Computed values

r²SCAN predicts that tetragonal Ga3CuLa (space group I4mm, #107) has a heat of formation of -0.61 eV per atom.
GAM gives Ba3PbMg2F12 (space group Amm2) (remark: doubtful: it includes the strain energy of another functional's geometry) a heat of formation of -3.50 eV per atom.
PBEsol predicts that CuZrF6 (space group C2/m) has a heat of formation of -2.85 eV per atom.
HSE06 predicts that monoclinic ordered Sn0.25Ge1.75Te (space group Cm, #8) (remark: doubtful: it includes the strain energy of another functional's geometry) has a heat of formation of 0.04 eV per atom.
PBEsol+D3(BJ) gives a two-dimensional crystal of rhombohedral AgSb2Te4 (space group R-3m, #166) (1-layer-thick film) (remark: doubtful: it includes the strain energy of another functional's geometry) a heat of formation of 0.04 eV per atom.
LDA predicts that a sheet of GaSnTe (space group R-3m) (1 layer) has a heat of formation of -0.10 eV per atom.
LDA predicts that Ti5Ru4Zn (space group P4/mmm) (remark: doubtful: it includes the strain energy of another functional's geometry) has a heat of formation of -0.66 eV per atom.
r2SCAN+D3(BJ)-ATM predicts that triclinic VZrHfTe2Se4 (space group P1, #1) (remark: doubtful: it includes the strain energy of another functional's geometry) has a heat of formation of -1.11 eV per atom.
r2SCAN+SOC gives cubic RuZrSb (space group F-43m, #216) (remark: doubtful: it includes the strain energy of another functional's geometry) a heat of formation of -0.67 eV per atom.
PBEsol gives rhombohedral SrBaSbI (space group R3m, #160) a heat of formation of -1.45 eV per atom.
HSE06 predicts that monoclinic ordered Sn1.5Si0.5GeN4 (space group Cm, #8) (remark: doubtful: two programs disagree under PBEsol) has a heat of formation of 0.07 eV per atom.
PET-OMat-S (machine-learned potential) predicts that monoclinic Nb2Ta2TiC4 (space group Cm, #8) has a heat of formation of -0.69 eV per atom.
PBEsol gives Mn5ZnGa2 (space group I4/mmm) (remark: doubtful) a heat of formation of -0.04 eV per atom.
r2SCAN+rVV10+SOC gives rhombohedral Zn4BeS3Te2 (space group R3m, #160) (remark: doubtful: it includes the strain energy of another functional's geometry) a heat of formation of -0.71 eV per atom.
PBEsol predicts that orthorhombic Zn5Au6Mg (space group Immm, #71) has a heat of formation of -0.29 eV per atom.
SG4 gives TiGaAl (space group I41/amd) a heat of formation of -0.49 eV per atom.